At the PBE+U level, hexagonal Cs2KCo3F9 (P6_3/mmc, hexagonal) shows a lattice constant a of 6.113 Å and a lattice constant c of 14.73 Å.
At the HSE06@PBE level, BaSnZr2O6 (P4/mmm) (at 4 GPa) shows a calculated band gap of 4.30 eV.
At the DFT-PBEsol level, cubic HfSiO4 (F-43m, cubic) (uniaxial ε_[111] = -3.6%, ε⊥ = 0) shows a mean distance to the nearest neighbour of 1.655 Å, a shortest distance from O to its first shell of neighbours of 1.607 Å and a longest distance from O to its first shell of neighbours of 1.610 Å.
At the DFT-r2SCAN level, GeVCSn (Pmm2) shows a density of states within about 0.2 eV of the Fermi level of 0.668 states/eV per atom and a mean Fermi velocity of 3.706 10⁵ m/s.
According to DFT-r2SCAN, tetragonal WO3 (P-42_1m, tetragonal) ((001)-plane biaxial strain: +2.4%) has a strain normal to the (001) plane of -3.471 %.
At the rev-vdW-DF2 level, tetragonal CrZn3Tl2Se4 (P-4m2, tetragonal) shows a density of 6.834 g/cm³, a mean distance to the nearest neighbour of 2.722 Å, a lattice constant a of 4.117 Å, a lattice constant c of 13.95 Å and a mean distance from the Zn site to its 4 nearest neighbours of 2.570 Å.
According to DFT-PBE, orthorhombic Sr2RhO2S2 (Imm2, orthorhombic) has a volume of 18.7 Å³/atom.
According to B3LYP, tetragonal HfGeO4 (P-4m2, tetragonal) has a calculated smallest direct gap of 2.659 eV.